According to one-shot HSE06 on r²SCAN+rVV10 orbitals and geometries, a polar o-phase (Pca21) Hf0.5Zr0.5O2 (011) film with 8 layers of metal ions and vacuum on both sides (P along c, Hf and Zr ordered on alternate planes, 3 NH substituted for as many O per 37 Å² on each face) (remark: not checked against measurements; it may have no barrier to the lower form; sensitive to the arrangement of H; only metastable; the k-mesh can miss a band edge) has a bulk-referenced electron affinity (positive polarization face) of -0.06 eV and an EA (bulk band edge, negative polar face) of 0.70 eV.

According to HSE06 on r²SCAN+rVV10 geometries, a free-standing ZrO2 slab (parent phase: monoclinic P21/c, orientation: (010), cation layers: 6) (1 HF adsorbed on each surface per 27 Å² cell) (remark: not checked against measurements; sensitive to the arrangement of H; the k-mesh can miss a band edge) has a χ (bulk CBM, two-surface average) of 3.37 eV.

According to one-shot HSE06 on r²SCAN+rVV10 orbitals and geometries, a polar o-phase (Pca21) HfO2 (110) film with 7 layers of metal ions and vacuum on both sides (polar axis along c, clean surfaces) (remark: not checked against measurements; the k-mesh can miss a band edge) has a χ (from bulk CBM, face with higher E_vac) of 0.85 eV and an EA (bulk band edge, lower-vacuum-level surface) of 0.73 eV.

At the one-shot HSE06 on r²SCAN+rVV10 orbitals and geometries level, a freestanding rutile-type TiO2 (P42/mnm) nanosheet with (101) faces and a thickness of 6 cation layers (2×1 supercell, 2 HF adsorbed on each surface per 50 Å² cell) (remark: not checked against measurements; sensitive to the arrangement of H; one-shot gaps come out too wide in this compound; the k-mesh can miss a band edge) shows an Eea averaged over the two sides of 4.44 eV and a calculated E_gap (counting any surface states) of 4.06 eV.